Calculated properties

Compound	Symmetry	Functional	Remark	Result
Rb2AsOF5	I4mm	OFR2	doubtful	hole mass (harmonic mean over directions) 3.520 m_e
ordered Al1.5Ga0.5Se3	Cm	GGA-PBEsol	-	hole mass (harmonic mean over directions) 0.464 m_e; energy of mixing from Ga2Se3 and Al2Se3 in the I41md structure 1.190 meV/atom
Rb2SnBr2Cl4	I4/mmm	r²SCAN	doubtful	hole mass (harmonic mean over directions) 1.334 m_e
AlMg2SbO6	R3	TASK	-	hole mass (harmonic mean over directions) 2.141 m_e
Mg2CdHgSe4	P3m1	LDA	-	hole mass (harmonic mean over directions) 0.139 m_e
Sc2BiSbSe6	Cm	LDA	-	hole mass (harmonic mean over directions) 0.457 m_e
Sr2WO5	C2	GGA-PBEsol	doubtful	hole mass (harmonic mean over directions) 3.036 m_e
Ba3SiS4O	R3m	r2SCAN+D3(BJ)	doubtful	hole mass (harmonic mean over directions) 2.184 m_e